hexagonal ordered W₀.₅Mo₀.₅C (No. 187), rich: C
functional: r²SCAN
surface energy of the most stable facet and termination in the C-rich limit: 3.79 J m-2
WF of the most easily formed facet in its most stable termination at the carbon-rich chemical potential limit: 4.48 eV

Ti5Pt2AuC4 (P-3m1), rich: C
functional: r²SCAN
surface energy of the most stable facet and termination in the C-rich limit: 0.96 J m-2
WF of the most easily formed facet in its most stable termination at the carbon-rich chemical potential limit: 5.14 eV

orthorhombic Ti₃NbC₄ (No. 65)
functional: r²SCAN
surface energy of the most stable facet and termination in the C-rich limit: 1.53 J m-2
WF of the most easily formed facet in its most stable termination at the carbon-rich chemical potential limit: 3.84 eV

monoclinic Ta₆B₄C₅ (No. 12), rich: C
functional: r²SCAN
surface energy of the most stable facet and termination in the C-rich limit: 1.44 J m-2
WF of the most easily formed facet in its most stable termination at the carbon-rich chemical potential limit: 6.48 eV

Ta4B2C3 (P-6m2), rich: C
functional: r²SCAN
surface energy of the most stable facet and termination in the C-rich limit: 2.35 J m-2
WF of the most easily formed facet in its most stable termination at the carbon-rich chemical potential limit: 6.32 eV

Ta4Si2C3 (P-3m1), rich: C
functional: r²SCAN
surface energy of the most stable facet and termination in the C-rich limit: 1.51 J m-2
WF of the most easily formed facet in its most stable termination at the carbon-rich chemical potential limit: 5.31 eV

hexagonal HfTa₂B₂C₂ (No. 187), rich: C
functional: r²SCAN
surface energy of the most stable facet and termination in the C-rich limit: 3.01 J m-2
WF of the most easily formed facet in its most stable termination at the carbon-rich chemical potential limit: 6.32 eV

orthorhombic Ta₅C₃N₃ (No. 63)
functional: r²SCAN
surface energy of the most stable facet and termination in the C-rich limit: 0.71 J m-2
Φ for the most stable face and termination at the C-rich extreme: 5.60 eV

hexagonal Zr₄Nb₂C₅As (No. 194), rich: C
functional: r²SCAN
surface energy of the most stable facet and termination in the C-rich limit: 1.31 J m-2
WF of the most easily formed facet in its most stable termination at the carbon-rich chemical potential limit: 5.53 eV